First-principles data

α-cristobalite SiO2(101) with 4.9 single silanols per nm², band of the Hf-O stretch of OH bonded to Hf (mixed with the Zr-O stretch of O bonded to Hf and Zr; one mode per cell) at the reacting site after the step Hf-O-H* + ZrCl4 → Hf-O-ZrCl3* + HCl (earlier: HfCl4 binds at O-H and loses Cl as HCl, then H2O replaces the grafted group's Cl with OH, releasing HCl (three times)), 1.6 nm² cell; DFT (PBEsol) (remark: not checked against measurements; the product may have lower forms; less sure, as it couples to atoms that were held); infrared intensity (per cell, field normal to the surface) 3.9 km/mol